Simulation summary

amorphous SnO2, reaction Sn-O + CH3OH → Sn-OCH3 + H-O of one molecule with one Sn-O bond, at one 2.09 Å bond picked for a low product, with the attacked Sn bonded to 6 O, and the leaving O to 3 Sn at angles of 106° and 124° to the bond, at the transition state
functional: r2SCAN+rVV10
remark: a learned potential made the glass; a higher saddle may lie on the way
QTAIM charge of the attacked Sn center: 2.55 e
q_Bader(leaving O): -1.30 e
partial charge (Bader) on the molecule's O: -1.21 e
atoms-in-molecules (AIM) net charge of the transferred hydrogen: 0.66 e

fluorinated bixbyite In2O3(111), with 3.4 F per nm², ligand transfer F* + Al(C2H5)3 → C2H5* + AlF(C2H5)2, which hands C2H5 to a top In atom (originally bonded to 3 O and 3 F), 1.78 nm² cell
functional: HSE06-D3(BJ)//r2SCAN+rVV10
remark: r2SCAN+rVV10 missed its lab check on barriers; a higher saddle may lie on the way; a lower path may exist; the barrier may be largely the molecule's release from another site
energy of the TS referenced to the separated reactants: -0.70 eV
reverse barrier height referenced to the adsorbed products: 2.19 eV

SiH₃N(CH₃)₂* → SiH₂N(CH₃)₂* + H* step on IrSi(011) with Si termination, axes b < a < c, and 5.1 F per nm² preadsorbed, 1.57 nm² cell
functional: optB88-vdW//rev-vdW-DF2
remark: the same calculation in rev-vdW-DF2 missed its lab check on clean surfaces' barriers; it may split as it lands; only an estimate, as no saddle converged
activation energy (Ea) relative to the adsorbed reactant state: 0.23 eV

B3 (zinc blende) AlN with 4.17% of the anion sites substituted by P, stress-free, Al48P2N46 cell
functional: r2SCAN+rVV10
remark: not checked against measurements
a-axis length: 4.410 angstrom